Calculated properties

| formula | space group | theory | effective hole mass m_h* along the direction of largest mass [m0] | m*_DOS,h [m0] | vertical energy spacing from the valence band edge to the next band below [eV] | minimum splitting between the top two valence bands near the VBM [eV] |
|---|---|---|---|---|---|---|
| YO(OH) | Pm | r2SCAN+rVV10 | 12.33 | 2.09 | 0.08 | 0.01 |
| CuNbS3 | Pnma | r2SCAN+rVV10 | 6.16 | 2.81 | 0.10 | 0.00 |